Simulation summary

- VGa [P4/mmm]: r2SCAN meta-GGA maximum magnetic moment on an individual atom 1.75 Bohr magnetons, saturation magnetisation μ_0M_s 0.00 T, Fermi-level spin polarization magnitude 0.00 %
- Cu2Be2O5 [P-3m1]: r2SCAN meta-GGA maximum magnetic moment on an individual atom 0.81 Bohr magnetons, saturation magnetisation μ_0M_s 0.00 T, Fermi-level spin polarization magnitude 0.00 %, magnetic energy difference ΔE = E_other − E_FM (lowest-energy other order) -94 meV per magnetic atom
- Bi2MnFeO6 [P1]: r2SCAN meta-GGA elastic shear modulus 47 GPa, tensile modulus 124 GPa
- LiAl(SeO4)2 [C2]: HSE06 hybrid DFT calculated E_g^dir 6.15 eV
- CoGa2O5 [P-1]: r2SCAN+U maximum magnetic moment on an individual atom 0.95 Bohr magnetons, saturation magnetisation μ_0M_s 0.00 T, magnetic energy difference ΔE = E_other − E_FM (lowest-energy other order) -7 meV per magnetic atom
- BiRu2O7 [I212121]: r2SCAN meta-GGA maximum magnetic moment on an individual atom 1.12 Bohr magnetons, saturation magnetisation μ_0M_s 0.00 T, Fermi-level spin polarization magnitude 0.00 %, magnetic energy difference ΔE = E_other − E_FM (lowest-energy other order) -63 meV per magnetic atom
- InTiO [P-1]: r2SCAN meta-GGA mass density 6.56 g/cm³, E_coh 5.12 eV per atom, DOS at E_F 0.22 per eV per atom
- GeSb2Se5 [P21/m]: r2SCAN+rVV10 volume 26.8 A^3/atom
- PdIn2GeTe5 [P3m1]: r2SCAN+rVV10 mass density 7.13 g/cm³, E_hull (compound itself excluded from the hull) 98 meV atom⁻¹, E_coh 3.19 eV per atom, DOS at E_F 0.53 per eV per atom
- orthorhombic ZnSnN2 [Pna21]: an optimally tuned hybrid (PBE-based) optimally tuned α_SR 17.9 %, Wannier function spread (tuning orbital) 1.59 Å²
- Ba2SnMo2N4 [P-1]: r2SCAN meta-GGA ΔE_f -0.74 eV per atom
- ZrTa2O6 [P21/c]: HSE06 hybrid DFT volume 11.9 A^3/atom
- (101) Mn3Ni4Ge surface [P4/mmm]: r2SCAN meta-GGA γ_surf 1.85 J/m²
- CsRb2TlAt4 [Pmm2]: r2SCAN+rVV10 net magnetization 0.00 Bohr magnetons per atom
- FeSn2Ge [P3]: r2SCAN meta-GGA mass density 5.91 g/cm³, E_hull (compound itself excluded from the hull) 106 meV atom⁻¹, E_coh 3.69 eV per atom
- Ac2Mo2O7 [I41/a]: r2SCAN+U ΔE_f -2.86 eV per atom
- (001) Li5Cu14Au4As2Cl3 surface [P4/mmm]: r2SCAN meta-GGA γ_surf 0.22 J/m²
- GaSn3S7 [R-3]: r2SCAN+rVV10 ΔE_f -0.52 eV per atom
- ordered CaTe0.25Se0.75 [R-3m]: derived from diffusion Monte Carlo on cohesion (with LDA's fixed nodes) and from the RPA on formation and cohesion (on r2SCAN's orbitals) RPA underestimation of the cohesive energy 0.33 eV per atom
- Ag4CdFe2SnO8 [P1]: r2SCAN meta-GGA volume 14.9 A^3/atom
- AlVO3 [R-3], double counting: following, bands: r2scan, kelvin: 600: r2SCAN+DMFT at 600 K, paramagnetic largest long-lived local moment along one axis in paramagnetic DMFT 1.93 Bohr magnetons, largest DMFT instantaneous on-site magnetic moment (z component) 2.14 Bohr magnetons
- LuBi3O6 [R-3]: HSE06 hybrid DFT calculated band gap E_g 3.61 eV
- WRh [Pmma], without spin polarization: r2SCAN meta-GGA ΔE_f -0.14 eV per atom
- GaNbO3 [P21/c]: r2SCAN meta-GGA ΔE_f -2.35 eV per atom
- BaZnGe [P63/mmc]: r2SCAN meta-GGA elastic shear modulus 33 GPa, tensile modulus 80 GPa
- MgTaN2 [Pnma], without spin polarization: r2SCAN meta-GGA mass density 9.38 g/cm³, E_coh 6.15 eV per atom
- MnFe3O2(PO4)2 [C2]: r2SCAN+U energy of the lowest non-altermagnetic order relative to the lowest altermagnetic order -2.5 meV per magnetic atom
- NiPd3Au7 [Cm]: DFT (PBEsol) (remark: the magnetic order is undecided) maximum magnetic moment on an individual atom 0.32 Bohr magnetons, saturation magnetisation μ_0M_s 0.02 T, Fermi-level spin polarization magnitude 39 %, magnetic energy difference ΔE = E_other − E_FM (lowest-energy other order) 0.0 meV per magnetic atom
- Mn3Fe9O16 [P2]: HSE06 hybrid DFT calculated band gap E_g 1.38 eV
- ZrRuP2 [Immm]: r2SCAN+rVV10 ΔE_f -0.94 eV per atom
- ZnGa2SiN4 [I-42m]: r2SCAN meta-GGA net magnetization 0.00 Bohr magnetons per atom
- Cu2ZnFeAl3Te8 [P-421m]: HSE06 hybrid DFT calculated E_g^dir 1.22 eV